Simulation summary

Crystal & System & Functional & Remark & Trap energy above the o-HfO₂ valence band maximum, 0/-1 transition [eV] \\
\hline
O interstitial defect in the vicinity of the orthorhombic HfO₂(100)/a-SiO₂ interface & 1.2 Å into the amorphous SiO2 from interface 1, bonded to 2 O at charge +2, bonded to 1 Hf + 1 Si at charge -2 & HISS & one site in one model; a metastable level in HSE06; the same calculation in HSE06 missed its lab check & 3.27 \\